interstitial C near the interface of SiO2 on 4H-SiC(1-100), 6.2 Å into the 4H-SiC from interface 2, bonded to 1 C + 2 Si at charge +2, bonded to 4 Si at charge -2 by HSE06 (remark: one site in one model; this method missed its lab check) => effective electron correlation energy, U_eff, of the defect in charge state +1 0.72 eV
the reaction C2H4* → 2 CH2* on Al/Cu-terminated η2-CuAl(001) (axes b < c < a) by RPBE//rev-vdW-DF2 (remark: not checked against measurements) => surface reaction energy ΔE, each adsorbate in its own cell 0.40 eV
Ru (P63/mmc), N-P pair (interstitial N and P on Ru's site), 96-site supercell, 2.48 Å apart, sharing no host neighbours, N beside 5 Ru by PBEsol on rescaled r2SCAN geometries (remark: not checked against measurements; the interaction reaches far, so further shells and periodic images may matter) => pair binding energy (positive when binding is favorable) 0.250 eV
hydroxylated wurtzite ZnO(0001), with 5.6 bridging OH per nm², Si atom (bonded to N and 3 C) of intact adsorbed SiMe3(NMe2), coverage 0.92 per nm² by PBEsol ΔSCF on r2SCAN+rVV10 geometries (remark: its lab check passed, but had no case like this; the slab has an unscreened polarization field; the slab's own field lowers the top's lines by roughly 0.2 eV against the substrate's; a bond of the surface opens) => Si 2p3/2 binding energy (referenced to the vacuum level of the adsorbate-free surface, calibrated to one measured line) 104.81 eV
MgO, substitutional rhodium on the magnesium site (Rh_Mg), charge +2, spin 1/2, about D4h symmetry, nucleus: Rh with 6 O at 1.99 to 2.04 Å, part of the defect and with the most spin by HSE06 (remark: transition-metal guests' couplings missed their lab check; the orbital term is left out, and may be large) => ¹⁰³Rh principal hyperfine coupling of smallest magnitude 18.2 MHz, second-largest-magnitude principal value of the ¹⁰³Rh hyperfine tensor 18.2 MHz, rhodium-103 principal hyperfine constant largest in magnitude 93.6 MHz, core-polarization part of the isotropic ¹⁰³Rh hyperfine coupling 14.8 MHz
zircon (ZrSiO₄), hydrogen–vacancy defect pair (Hᵢ–V_Si), charge -3, C1 but nearly Cs symmetry, atom: the defect's H, with 1 O as neighbours by r2SCAN => largest wavenumber from the one-atom partial Hessian (rest of the lattice frozen) 3356 cm⁻¹, Einstein wavenumber along the intermediate principal axis (all other atoms fixed) 987 cm⁻¹, single-atom vibrational frequency in the softest direction with all other atoms frozen 450 cm⁻¹
4-layer stack of MoSi2N4 in AbBcBbA BcCaCcB CaAbAaC BcCaCcB stacking, stacking sequence read from the bottom up, capital letters denote anions by HSE06 on r2SCAN+rVV10 geometries (remark: not checked against measurements) => layer 1 character of the conduction-band minimum (bottom layer = 1) 0.00 %, layer 2 character of the conduction-band minimum (bottom layer = 1) 0.00 %, layer 3 character of the conduction-band minimum (bottom layer = 1) 100 %, layer 4 character of the conduction-band minimum (bottom layer = 1) 0.00 %
the reaction Ni(EtCp)2* → Ni(cyclo[C(CHCH3)CHCHCHCH])(EtCp)* + H* on Ni/Si-terminated NiSi(111) precovered with 2.6 H per nm², 1.54 nm² cell by harmonic transition-state theory on optB88-vdW//rev-vdW-DF2 (remark: the same calculation in rev-vdW-DF2 missed its lab check on clean surfaces' barriers; may be too fast, as any rise to the separated fragments isn't counted) => log10(kf/s⁻¹) at 200 °C 5.0, log10(kf/s⁻¹) at 300 °C 6.5, log10(kf/s⁻¹) at 400 °C 7.6